{"compound": "short-circuited TaC(111)/Al₀.₇₅Sc₀.₂₅N(0001)/TaC(111) capacitor with a wurtzite film and C-terminated electrodes", "system": "8 cation planes thick, ordered alloy with zigzag chains of the rarer cation, rock-salt TaC strained to fit the film, abrupt single-domain model", "method": "PBEsol on r2SCAN+rVV10 geometries", "remark": "not checked against measurements", "out-of-plane electric field in the film (negative when opposite to the polarization) [MV/cm]": 3.9}
{"compound": "reaction CH3OH* → CH3* + OH* on Ru(0001) precovered with 1.3 (EtCp) per nm²", "system": "1.59 nm² cell", "method": "RPBE//rev-vdW-DF2", "remark": "only an estimate, as no saddle converged", "Ea from the adsorbed reactant [eV]": 1.71, "Ea of the reverse step, with the products adsorbed apart as the reference [eV]": 2.13, "transition-state energy relative to the gas-phase reactant [eV]": 1.69}
{"compound": "SiF⁺ formation from gas-phase SiFI (e⁻ + SiFI → SiF⁺ + I + 2e⁻)", "method": "PBE0-D3(BJ)//ωB97X-D3(BJ)", "remark": "not checked against measurements", "0 K thermochemical threshold energy [eV]": 10.65}
{"compound": "GaInZnO₄", "space_group": "R3m", "system": "cerium on the gallium site (Ce_Ga), with the pure elements as reservoirs", "method": "HSE06", "remark": "a hybrid suits this metal reservoir poorly; not checked against measurements", "energy of defect formation with the Fermi level at the gap centre [eV]": -3.96, "most stable charge state with the Fermi level at midgap [e]": 1, "defect formation energy at the valence band maximum (q = +1) [eV]": -5.48, "defect formation energy at the valence band maximum (q = 0) [eV]": -2.71}